Computed values

FeCa3N3 [Cmcm, #63] by vdW-DF-cx → calculated band gap 0.00 eV
Pt2La3Ca [Pmc21, #26], (110) surface plane, 8.6-Å-thick slab by DFT (PBEsol) → surface energy 0.89 J m-2
Zn2Pd9Hf [P4/mmm, #123] by v2-sregTM → density of states within about 0.4 eV of the Fermi energy 0.793 states/eV per atom
BiCuTlCl6 [C2, #5] by r²SCAN+rVV10 → net spin moment 0.11 μB/atom
TiV3ZnAlC2 [Cm] by DFT (PBEsol) → formation energy per atom -0.55 eV atom⁻¹
SnCuPd [I4/mmm, #139], (001) surface plane, 20.3-Å-thick slab by HSEsol → calculated band gap 0.00 eV
4H-Ge by DFT-LDA → calculated energy gap between occupied and unoccupied states 0.029 eV
Al6CoRh2Ru3 [C2/m, #12], palladium-on-ruthenium substitution (Pd_Ru) (site 1 of 2), substituted fraction x = 1/6 by r²SCAN+SOC → density of states within about 0.4 eV of the Fermi energy 0.246 states/eV per atom
A15 AlNb3 [Pm-3n, #223], cadmium-on-aluminum substitution (Cd_Al), 12.5% Cd doping by DFT (PBEsol) → density of states within about 0.4 eV of the Fermi energy 1.234 states/eV per atom
Ta2Ti8C5 [P-1, #2], neutral missing tantalum atom (v_Ta), 30-atom cell, chemical potentials of the pure elements by HSE06 hybrid DFT (remark: doubtful: it includes the strain energy of another functional's geometry) → defect formation energy 4.20 eV
Pt4Pd4Bi [I4/mmm] by DFT (PBEsol) → density of states within about 0.4 eV of the Fermi energy 1.013 states/eV per atom
RbIF, (101)-oriented slab, thickness ≈ 8 Å, indices referred to the ordered cell, Na substituted for the outermost Rb by HSE06 hybrid DFT → EA 3.44 eV